{"formula": "amorphous InGaZnO₄ quenched at 3 K/ps", "case": "O atom (bonded to 3 In and 1 Zn; 3.37 Å from the defect) at an O vacancy holding two H (charge 0; as two H on metals; the missing O was bonded to 2 In and 1 Ga; nearest metals Ga at 1.9 Å, In at 2.0 Å, In at 2.5 Å, Zn at 3.1 Å and Ga at 3.4 Å)", "xc": "r²SCAN", "remark": "not checked against measurements; a learned potential made the glass; with the core hole its sign may differ", "initial-state O 1s binding-energy shift (relative to its element's mean in the defect-free film) [eV]": 0.26, "initial-state O 1s binding-energy shift (relative to the same atom without the defect) [eV]": 0.10}
{"formula": "amorphous InZnO_x (In/Zn = 1/1)", "case": "O atom (bonded to 3 In and 1 Zn; 2.69 Å from the defect) at interstitial H (charge +1; as a hydroxyl; nearest metals In at 2.5 Å, In at 2.7 Å, In at 2.7 Å, Zn at 2.8 Å and Zn at 2.9 Å)", "xc": "r²SCAN", "remark": "not checked against measurements; a learned potential made the glass; includes a lasting rearrangement of the glass; without the cell's charged background, about 0.2 eV higher per unit of positive charge; with the core hole its sign may differ", "initial-state O 1s binding-energy shift (relative to its element's mean in the defect-free film) [eV]": -0.04, "initial-state O 1s binding-energy shift (relative to the same atom without the defect) [eV]": 0.02}
{"formula": "amorphous In-Ga-Zn oxide (In:Ga:Zn = 1:1:4)", "case": "O atom (bonded to 2 Ga and 2 Zn; to 1 Ga and 3 Zn without the defect; 2.40 Å from the defect) at an O vacancy holding one H (charge +1; as H on metal; the missing O was bonded to 1 Ga and 3 Zn; nearest metals Ga at 1.7 Å, Zn at 1.9 Å, Zn at 2.5 Å, Zn at 2.6 Å and Zn at 3.2 Å)", "xc": "r²SCAN", "remark": "not checked against measurements; a learned potential made the glass; includes a lasting rearrangement of the glass; without the cell's charged background, about 0.2 eV higher per unit of positive charge; with the core hole its sign may differ", "initial-state O 1s binding-energy shift (relative to its element's mean in the defect-free film) [eV]": 0.07, "initial-state O 1s binding-energy shift (relative to the same atom without the defect) [eV]": 0.20}
{"formula": "amorphous indium gallium zinc oxide with an atomic ratio of In:Ga:Zn = 2:3:1", "case": "O atom (bonded to 3 In and 1 Zn; 3.89 Å from the defect) at interstitial H (charge +1; as a hydroxyl; nearest metals Ga at 2.6 Å, In at 2.6 Å, Ga at 2.7 Å, In at 2.8 Å and In at 3.0 Å)", "xc": "r²SCAN", "remark": "not checked against measurements; a learned potential made the glass; without the cell's charged background, about 0.2 eV higher per unit of positive charge; with the core hole its sign may differ", "initial-state O 1s binding-energy shift (relative to its element's mean in the defect-free film) [eV]": -0.19, "initial-state O 1s binding-energy shift (relative to the same atom without the defect) [eV]": 0.19}
{"formula": "amorphous InZnO_x (In/Zn = 1/3)", "case": "O atom (bonded to 3 In and 1 Zn; 3.70 Å from the defect) at an O vacancy (charge +2; the missing O was bonded to 1 In and 3 Zn; nearest metals Zn at 2.0 Å, Zn at 2.3 Å, In at 2.6 Å, Zn at 2.7 Å and Zn at 3.3 Å)", "xc": "r²SCAN", "remark": "not checked against measurements; a learned potential made the glass; without the cell's charged background, about 0.2 eV higher per unit of positive charge; with the core hole its sign may differ", "initial-state O 1s binding-energy shift (relative to its element's mean in the defect-free film) [eV]": 0.14, "initial-state O 1s binding-energy shift (relative to the same atom without the defect) [eV]": 0.12}
{"formula": "amorphous indium gallium zinc oxide with an atomic ratio of In:Ga:Zn = 3:1:2", "case": "O atom (bonded to 2 In and 2 Zn; to 2 In and 1 Zn without the defect; 2.59 Å from the defect) at interstitial H (charge -1; as H on metal; nearest metals Zn at 1.7 Å, In at 1.9 Å, In at 2.8 Å, Zn at 3.0 Å and Zn at 3.2 Å)", "xc": "r²SCAN", "remark": "not checked against measurements; a learned potential made the glass; usually not the lowest form at this charge; includes a lasting rearrangement of the glass; without the cell's charged background, about 0.2 eV higher per unit of positive charge; with the core hole its sign may differ", "initial-state O 1s binding-energy shift (relative to its element's mean in the defect-free film) [eV]": -0.06, "initial-state O 1s binding-energy shift (relative to the same atom without the defect) [eV]": 0.05}
{"formula": "amorphous indium gallium zinc oxide with an atomic ratio of In:Ga:Zn = 2:1:1", "case": "O atom (bonded to 2 In and 1 Zn; to 3 In without the defect; 2.83 Å from the defect) at an O vacancy holding two H (charge 0; as two H on metals; the missing O was bonded to 4 In; nearest metals In at 1.9 Å, In at 2.4 Å, In at 2.6 Å, In at 3.5 Å and In at 3.6 Å)", "xc": "r²SCAN", "remark": "not checked against measurements; a learned potential made the glass; includes a lasting rearrangement of the glass; with the core hole its sign may differ", "initial-state O 1s binding-energy shift (relative to its element's mean in the defect-free film) [eV]": -0.07, "initial-state O 1s binding-energy shift (relative to the same atom without the defect) [eV]": 0.27}
{"formula": "amorphous indium gallium zinc oxide with an atomic ratio of In:Ga:Zn = 1:1:2", "case": "O atom (bonded to 2 In and 1 Ga; 2.84 Å from the defect) at an O vacancy holding one H (charge +1; as H on metal; the missing O was bonded to 3 In and 1 Zn; nearest metals Zn at 1.9 Å, In at 2.2 Å, In at 2.3 Å, In at 2.7 Å and Zn at 3.6 Å)", "xc": "r²SCAN", "remark": "not checked against measurements; a learned potential made the glass; includes a lasting rearrangement of the glass; without the cell's charged background, about 0.2 eV higher per unit of positive charge; with the core hole its sign may differ", "initial-state O 1s binding-energy shift (relative to its element's mean in the defect-free film) [eV]": 0.17, "initial-state O 1s binding-energy shift (relative to the same atom without the defect) [eV]": -0.12}
{"formula": "amorphous indium gallium zinc oxide with an atomic ratio of In:Ga:Zn = 5:1:6", "case": "O atom (bonded to 2 In and 1 Zn; 2.89 Å from the defect) at interstitial H (charge +1; as a hydroxyl; nearest metals Zn at 2.6 Å, In at 2.7 Å, In at 2.7 Å, In at 2.9 Å and Zn at 2.9 Å)", "xc": "r²SCAN", "remark": "not checked against measurements; a learned potential made the glass; without the cell's charged background, about 0.2 eV higher per unit of positive charge; with the core hole its sign may differ", "initial-state O 1s binding-energy shift (relative to its element's mean in the defect-free film) [eV]": -0.25, "initial-state O 1s binding-energy shift (relative to the same atom without the defect) [eV]": -0.01}
{"formula": "amorphous indium gallium zinc oxide with an atomic ratio of In:Ga:Zn = 1:3:2", "case": "O atom (bonded to 1 In and 2 Ga; 2.24 Å from the defect) at an O vacancy (charge +2; the missing O was bonded to 1 In and 3 Ga; nearest metals Ga at 2.2 Å, In at 2.3 Å, Ga at 2.5 Å, Ga at 2.6 Å and Ga at 3.0 Å)", "xc": "r²SCAN", "remark": "not checked against measurements; a learned potential made the glass; without the cell's charged background, about 0.2 eV higher per unit of positive charge; with the core hole its sign may differ", "initial-state O 1s binding-energy shift (relative to its element's mean in the defect-free film) [eV]": 0.56, "initial-state O 1s binding-energy shift (relative to the same atom without the defect) [eV]": 0.34}
{"formula": "amorphous GaZnO_x (Ga/Zn = 5/1)", "case": "O atom (bonded to 3 Ga; 2.19 Å from the defect) at interstitial H (charge -1; as a hydroxyl; nearest metals Ga at 2.3 Å, Zn at 2.8 Å, Ga at 3.0 Å, Ga at 3.1 Å and Ga at 3.1 Å)", "xc": "r²SCAN", "remark": "not checked against measurements; a learned potential made the glass; metals trap two of the electrons, and in HSE06 such forms are almost never as stable as charge +1; without the cell's charged background, about 0.2 eV higher per unit of positive charge; with the core hole its sign may differ", "initial-state O 1s binding-energy shift (relative to its element's mean in the defect-free film) [eV]": 0.00, "initial-state O 1s binding-energy shift (relative to the same atom without the defect) [eV]": 0.22}
{"formula": "amorphous GaZnO_x (Ga/Zn = 1/2)", "case": "O atom (bonded to 1 Ga and 3 Zn; 2.83 Å from the defect) at an O vacancy holding one H (charge -1; as H on metal; the missing O was bonded to 1 Ga and 3 Zn; nearest metals Zn at 1.5 Å, Zn at 1.6 Å, Zn at 1.8 Å, Zn at 2.0 Å and Zn at 3.3 Å)", "xc": "r²SCAN", "remark": "not checked against measurements; a learned potential made the glass; metals trap two of the electrons, and in HSE06 such forms are almost never as stable as charge +1; without the cell's charged background, about 0.2 eV higher per unit of positive charge; with the core hole its sign may differ", "initial-state O 1s binding-energy shift (relative to its element's mean in the defect-free film) [eV]": 0.26, "initial-state O 1s binding-energy shift (relative to the same atom without the defect) [eV]": 0.16}
{"formula": "amorphous In-Ga-Zn oxide (In:Ga:Zn = 4:2:3)", "case": "O atom (bonded to 4 In; 3.19 Å from the defect) at interstitial H (charge +1; as a hydroxyl; nearest metals In at 2.6 Å, In at 2.6 Å, In at 2.7 Å, Ga at 2.8 Å and In at 3.0 Å)", "xc": "r²SCAN", "remark": "not checked against measurements; a learned potential made the glass; without the cell's charged background, about 0.2 eV higher per unit of positive charge; with the core hole its sign may differ", "initial-state O 1s binding-energy shift (relative to its element's mean in the defect-free film) [eV]": -0.18, "initial-state O 1s binding-energy shift (relative to the same atom without the defect) [eV]": 0.26}
{"formula": "amorphous indium gallium zinc oxide with an atomic ratio of In:Ga:Zn = 1:2:1", "case": "O atom (bonded to 1 In and 2 Ga; 3.91 Å from the defect) at an O vacancy holding two H (charge +2; as one H on metal and a hydroxyl; the missing O was bonded to 1 Ga and 3 Zn; nearest metals Zn at 1.8 Å, Zn at 1.9 Å, Zn at 2.1 Å, Ga at 2.4 Å and In at 3.4 Å)", "xc": "r²SCAN", "remark": "not checked against measurements; a learned potential made the glass; without the cell's charged background, about 0.2 eV higher per unit of positive charge; with the core hole its sign may differ", "initial-state O 1s binding-energy shift (relative to its element's mean in the defect-free film) [eV]": 0.16, "initial-state O 1s binding-energy shift (relative to the same atom without the defect) [eV]": 0.36}
{"formula": "amorphous indium gallium zinc oxide with an atomic ratio of In:Ga:Zn = 1:4:1", "case": "O atom (bonded to 1 In, 1 Ga and 2 Zn; 2.65 Å from the defect) at an O vacancy holding one H (charge -1; as H on metal; the missing O was bonded to 1 In and 2 Ga; nearest metals Ga at 1.5 Å, In at 1.6 Å, Ga at 2.3 Å, Ga at 3.3 Å and Zn at 3.6 Å)", "xc": "r²SCAN", "remark": "not checked against measurements; a learned potential made the glass; metals trap two of the electrons, and in HSE06 such forms are almost never as stable as charge +1; without the cell's charged background, about 0.2 eV higher per unit of positive charge; with the core hole its sign may differ", "initial-state O 1s binding-energy shift (relative to its element's mean in the defect-free film) [eV]": -0.20, "initial-state O 1s binding-energy shift (relative to the same atom without the defect) [eV]": -0.28}
{"formula": "amorphous In-Ga-Zn oxide (In:Ga:Zn = 10:1:1)", "case": "O atom (neighbours Ga at 1.88 Å (which has 5 O), In at 2.18 Å (5 O), In at 2.31 Å (7 O); 2.91 Å from the defect) at an O vacancy holding two H (charge 0; as two H on metals; the missing O was bonded to 3 In and 1 Zn; nearest metals In at 2.1 Å, In at 2.2 Å, Zn at 2.3 Å, In at 3.1 Å and In at 3.2 Å)", "xc": "r²SCAN", "remark": "not checked against measurements; a learned potential made the glass; with the core hole its sign may differ", "initial-state O 1s binding-energy shift (relative to its element's mean in the defect-free film) [eV]": -0.58, "initial-state O 1s binding-energy shift (relative to the same atom without the defect) [eV]": -0.89}
{"formula": "amorphous InGaO_x (In/Ga = 3/1)", "case": "O atom (bonded to 4 In; 3.20 Å from the defect) at an O vacancy (charge 0; the missing O was bonded to 3 In and 1 Ga; nearest metals In at 1.9 Å, In at 2.2 Å, In at 2.5 Å, Ga at 3.1 Å and Ga at 3.5 Å)", "xc": "r²SCAN", "remark": "not checked against measurements; a learned potential made the glass; it may ionize in a larger cell; includes a lasting rearrangement of the glass; with the core hole its sign may differ", "initial-state O 1s binding-energy shift (relative to its element's mean in the defect-free film) [eV]": 0.03, "initial-state O 1s binding-energy shift (relative to the same atom without the defect) [eV]": -0.17}
{"formula": "amorphous Ga-Zn oxide (Ga:Zn = 1:5)", "case": "O atom (bonded to 1 Ga and 2 Zn; 3.42 Å from the defect) at an O vacancy (charge +2; the missing O was bonded to 4 Zn; nearest metals Zn at 2.4 Å, Zn at 2.5 Å, Zn at 2.5 Å, Zn at 2.7 Å and Zn at 3.6 Å)", "xc": "r²SCAN", "remark": "not checked against measurements; a learned potential made the glass; without the cell's charged background, about 0.2 eV higher per unit of positive charge; with the core hole its sign may differ", "initial-state O 1s binding-energy shift (relative to its element's mean in the defect-free film) [eV]": 0.22, "initial-state O 1s binding-energy shift (relative to the same atom without the defect) [eV]": 0.40}
{"formula": "amorphous InZnO_x (In/Zn = 1/2)", "case": "O atom (bonded to 4 In; 3.31 Å from the defect) at interstitial H (charge -1; as H on metal; nearest metals Zn at 1.6 Å, In at 2.3 Å, In at 2.5 Å, Zn at 2.8 Å and In at 3.1 Å)", "xc": "r²SCAN", "remark": "not checked against measurements; a learned potential made the glass; the structure isn't a minimum in HSE06; usually not the lowest form at this charge; includes a lasting rearrangement of the glass; without the cell's charged background, about 0.2 eV higher per unit of positive charge; with the core hole its sign may differ", "initial-state O 1s binding-energy shift (relative to its element's mean in the defect-free film) [eV]": -0.24, "initial-state O 1s binding-energy shift (relative to the same atom without the defect) [eV]": 0.20}
{"formula": "amorphous indium gallium zinc oxide with an atomic ratio of In:Ga:Zn = 3:1:1", "case": "O atom (bonded to 2 In and 1 Ga; 2.78 Å from the defect) at interstitial H (charge +1; as a hydroxyl; nearest metals Zn at 2.4 Å, In at 2.6 Å, Ga at 2.7 Å, In at 3.1 Å and In at 3.1 Å)", "xc": "r²SCAN", "remark": "not checked against measurements; a learned potential made the glass; without the cell's charged background, about 0.2 eV higher per unit of positive charge; with the core hole its sign may differ", "initial-state O 1s binding-energy shift (relative to its element's mean in the defect-free film) [eV]": 0.02, "initial-state O 1s binding-energy shift (relative to the same atom without the defect) [eV]": 0.06}
{"formula": "amorphous indium gallium zinc oxide with an atomic ratio of In:Ga:Zn = 1:3:6", "case": "O atom (bonded to 2 In and 2 Zn; 3.80 Å from the defect) at an O vacancy (charge +2; the missing O was bonded to 1 In and 3 Zn; nearest metals Zn at 2.2 Å, In at 2.4 Å, Zn at 2.8 Å, Ga at 3.0 Å and Zn at 3.0 Å)", "xc": "r²SCAN", "remark": "not checked against measurements; a learned potential made the glass; without the cell's charged background, about 0.2 eV higher per unit of positive charge; with the core hole its sign may differ", "initial-state O 1s binding-energy shift (relative to its element's mean in the defect-free film) [eV]": 0.08, "initial-state O 1s binding-energy shift (relative to the same atom without the defect) [eV]": -0.06}
{"formula": "amorphous GaZnO_x (Ga/Zn = 2/1)", "case": "O atom (bonded to 3 Ga; 2.59 Å from the defect) at an O vacancy (charge +2; the missing O was bonded to 3 Ga; nearest metals Ga at 2.2 Å, Ga at 2.2 Å, Ga at 2.8 Å, Ga at 3.3 Å and Zn at 3.4 Å)", "xc": "r²SCAN", "remark": "not checked against measurements; a learned potential made the glass; includes a lasting rearrangement of the glass; without the cell's charged background, about 0.2 eV higher per unit of positive charge; with the core hole its sign may differ", "initial-state O 1s binding-energy shift (relative to its element's mean in the defect-free film) [eV]": 0.55, "initial-state O 1s binding-energy shift (relative to the same atom without the defect) [eV]": 0.57}
{"formula": "amorphous InGaO_x (In/Ga = 2/1)", "case": "O atom (bonded to 3 In; to 4 In without the defect; 1.66 Å from the defect) at interstitial H (charge +1; as a hydroxyl; nearest metals Ga at 2.5 Å, Ga at 2.6 Å, In at 2.7 Å, In at 2.8 Å and In at 2.9 Å)", "xc": "r²SCAN", "remark": "not checked against measurements; a learned potential made the glass; without the cell's charged background, about 0.2 eV higher per unit of positive charge; with the core hole its sign may differ", "initial-state O 1s binding-energy shift (relative to its element's mean in the defect-free film) [eV]": -0.24, "initial-state O 1s binding-energy shift (relative to the same atom without the defect) [eV]": -0.22}
{"formula": "amorphous Ga2O3", "case": "O atom (bonded to 3 Ga; to 2 Ga without the defect; 2.49 Å from the defect) at interstitial H (charge -1; as H on metal; nearest metals Ga at 1.6 Å, Ga at 2.3 Å, Ga at 2.6 Å, Ga at 2.7 Å and Ga at 3.1 Å)", "xc": "r²SCAN", "remark": "not checked against measurements; a learned potential made the glass; usually not the lowest form at this charge; includes a lasting rearrangement of the glass; without the cell's charged background, about 0.2 eV higher per unit of positive charge; with the core hole its sign may differ", "initial-state O 1s binding-energy shift (relative to its element's mean in the defect-free film) [eV]": -0.50, "initial-state O 1s binding-energy shift (relative to the same atom without the defect) [eV]": 0.03}
{"formula": "amorphous indium gallium zinc oxide with an atomic ratio of In:Ga:Zn = 4:1:1", "case": "O atom (bonded to 3 In and 1 Ga; 2.48 Å from the defect) at an O vacancy (charge 0; the missing O was bonded to 2 In and 2 Ga; nearest metals Ga at 1.5 Å, Ga at 1.7 Å, In at 2.3 Å, In at 2.4 Å and Ga at 3.4 Å)", "xc": "r²SCAN", "remark": "not checked against measurements; a learned potential made the glass; the structure isn't a minimum in HSE06; with the core hole its sign may differ", "initial-state O 1s binding-energy shift (relative to its element's mean in the defect-free film) [eV]": 0.13, "initial-state O 1s binding-energy shift (relative to the same atom without the defect) [eV]": 0.27}
{"formula": "amorphous In-Ga-Zn oxide (In:Ga:Zn = 2:2:1)", "case": "O atom (bonded to 2 Ga and 1 Zn; 2.63 Å from the defect) at interstitial H (charge +1; as a hydroxyl; nearest metals Ga at 2.3 Å, Ga at 2.4 Å, Ga at 2.6 Å, Zn at 2.7 Å and In at 2.7 Å)", "xc": "r²SCAN", "remark": "not checked against measurements; a learned potential made the glass; without the cell's charged background, about 0.2 eV higher per unit of positive charge; with the core hole its sign may differ", "initial-state O 1s binding-energy shift (relative to its element's mean in the defect-free film) [eV]": -0.07, "initial-state O 1s binding-energy shift (relative to the same atom without the defect) [eV]": 0.05}